DFT results

r2SCAN + T-matrix and Boltzmann transport gives Ag on Ga's site in ZnInGaO4 in R3m (ordered model, neutral, 1e20 defects/cm³) (remark: this method missed its lab check; the real, disordered material conducts heat much less well) an average inverse relaxation time for phonon-defect scattering at 0.5 THz (mass term only) of 0.0018 ns⁻¹, an average inverse relaxation time for phonon-defect scattering at 1 THz (mass term only) of 0.030 ns⁻¹, an average inverse relaxation time for phonon-defect scattering at 1.5 THz (mass term only) of 0.19 ns⁻¹, an average inverse relaxation time for phonon-defect scattering at 2 THz (mass term only) of 0.53 ns⁻¹, an average inverse relaxation time for phonon-defect scattering at 3 THz (mass term only) of 1.1 ns⁻¹ and an average inverse relaxation time for phonon-defect scattering at 4 THz (mass term only) of 12 ns⁻¹.